We ran r²SCAN on the (010) surface of FeAsTe [P21/c] and found that its surface energy is 0.80 J/m2.